LAK run on cubic Ag2O in Pn-3m, N substituting for O, 1 in 8 (remark: doubtful: it includes the strain energy of another functional's geometry) finished: substitution energy = 3.68 eV
PBE+rVV10L run on rocksalt HfN in Fm-3m, cubic, (001) surface plane, 6.8 Å thick film finished: work function = 2.59 eV; vs measured: HfN (Fm-3m): work function 3.7 eV
MS2 run on HfZrTi4V2Si8 in Cmmm (remark: doubtful: it includes the strain energy of another functional's geometry) finished: energy of formation = -0.36 eV/atom
HSE06@PBE run on GeSb2Te4, Bi-for-Sb substitution (site 1 of 2) in a sheet, 1 out of 8 (remark: doubtful) finished: ionization energy = 4.69 eV